First-principles data

rhombohedral magnesium cadmium osmium oxide (Mg$_{2}$CdOsO$_{6}$) (R3, #146) was studied in r²SCAN, where its site moments (Os) equals 0.93 μB.
Within r²SCAN+rVV10, triclinic C$_{18}$H$_{14}$CuN$_{8}$O$_{8}$S$_{2}$ (P-1, #2) is found to have a site moments (Cu) of 0.66 μB.
Within r²SCAN+rVV10, trigonal potassium neptunium tin chloride (KNpSnCl$_{6}$) (P-31c, #163) is found to have a site moments (Np) of 3.69 μB.
Within r²SCAN, HfZrFeCo (F-43m) is found to have a site moments (Hf) of -0.31 μB, a site moments (Zr) of -0.34 μB, a site moments (Fe) of 1.35 μB and a site moments (Co) of 1.32 μB.
cubic barium yttrium rhodium oxide (Ba$_{2}$YRhO$_{6}$) (Fm-3m, #225) was studied in r²SCAN, where its site moments (Rh) equals 0.93 μB and its site moments (O) equals 0.13 μB.
Within r²SCAN, orthorhombic Gd$_{2}$Pt intermetallic (Pnma, #62) is found to have a site moments (Pt) of -0.05 μB.
Within r²SCAN+U, rhombohedral potassium vanadium molybdenum fluoride (K$_{2}$V$_{3}$MoF$_{12}$) (R-3m, #166) is found to have a site moments (V) of 2.03 μB and a site moments (Mo) of 1.76 μB.
Within r²SCAN, tetragonal MnAu$_{4}$Bi intermetallic (P4/mmm, #123) is found to have a site moments (Mn) of 4.27 μB.